hybrid DFT (HSE06) gives Li at the Be position in Be2SnGeP4 in I-4 (2c (0, 0.5, 0.25)) an acceptor ionization energy (-/0) of 0.04 eV and a (-/0) defect level below the bottom of the conduction band of 1.59 eV.
DFT (r2SCAN) gives SbOCl(001) surface in P2_1/c (SbO-terminated, with Cl beneath) an out-of-plane displacement of outer antimony atoms (positive away from the slab centre) of 0.07 angstrom and an out-of-plane displacement of outer oxygen atoms (positive away from the slab centre) of 0.12 angstrom.